First-principles data

Q: What does r²SCAN on r²SCAN+rVV10 geometries give for a surface O atom (bonded to Si, and to Hf of the adsorbate; 0.4 Å below the adsorbate-free surface's top heavy atom) beside the adsorbed product of the step O-Hf(C5H5)(NMe2)2* + N2H4 → O-Hf(C5H5)(NMe2)(NHNH2)* + HNMe2 (earlier: HfCp(NMe2)3 binds at O-H and loses NMe2 as HNMe2) on SiO2(101) (α-cristobalite, single SiOH: 4.9 nm⁻²) (areal coverage of 0.61 per square nanometer) (remark: the product may have lower forms)?
A: The Bader charge of O (ground state) is -1.47 e and the Bader charge of O (with the core hole, counting its charge) is -0.84 e.